WMo3N4 (P-3m1) by r2SCAN meta-GGA → average DOS within approximately ±0.4 eV of the Fermi level 0.387 states/eV per atom
Mn3Ge (No. 194), (0001) slab, d_slab = 6.2 Å by GGA-PBEsol (remark: doubtful) → magnetization M 0.7 Bohr magnetons per atom
ordered PtSe1.75Te0.25 (No. 8), nanosheet, 2L by PBE+D3(BJ) → mean distance to the closest neighbouring atom 2.536 Å, out-of-plane distance between the outermost atoms 17.46 Å, mean layer spacing 9.807 Å
MoFe2B4 (No. 71), (001) slab, d_slab = 12.6 Å by GGA-PBE → mean distance to the closest neighbouring atom 1.949 Å, slab thickness between the outermost nuclei 10.90 Å, smallest interatomic separation 1.786 Å
ordered Sn0.25Si0.75 (No. 166), Al_Sn, substitution level 1/8 by r2SCAN meta-GGA → average DOS within approximately ±0.4 eV of the Fermi level 0.082 states/eV per atom
Mg3Zn2CdTe6 (No. 8) by GGA-PBEsol → bulk modulus B_0 41 GPa
Ge3Si2 (Cm) by HSE06@PBE → theoretical largest energy gap near the Fermi level 0.978 eV, theoretical HOMO-LUMO gap 0.978 eV; vs measured: Si0.4Ge0.6 (alloy, amorphous): optical gap 1.53 eV (film, hydrogenated (about 10 at.% H), E04 gap (absorption 10^4 cm-1), photothermal deflection spectroscopy)
Cu, (111) slab, d_slab = 10.3 Å by PET-OMat-S (machine-learned potential) → γ_surf 1.4 J/m2; vs measured: Cu (Fm-3m): mean surface energy 1.73 J/m²
ordered Ge0.25Si0.75O2 (No. 81), V_O^0 (next to 1 Ge and 1 Si), 24-atom supercell, referenced to the pure elements by MACE-MPA-0 (machine-learned potential) → defect formation energy 4.3 eV
CdZnTe2 (P3m1), Al substituting for Zn, under +1.5% of biaxial strain in the (0001) plane, 1 in 9 by GGA-PBEsol (remark: doubtful) → substitution energy 0.8 eV
alpha-Ga, Mg_Ga, substitution level 1/32 by GGA-PBE → lattice parameter a 4.477 Å, b-axis length 7.909 Å, lattice parameter c 4.675 Å, mean dopant–neighbour distance over the 7 closest atoms 2.813 Å, change in cell volume per atom 0.639 %
rhombohedral LaFeO3 by HSEsol → magnetization M 1.0 Bohr magnetons per atom; vs measured: LaFeO3 (orthorhombic perovskite, Pnma): saturation moment per atom 0.0088 μB (single crystal, in a saturating field, weak ferromagnetic moment of canted antiferromagnet)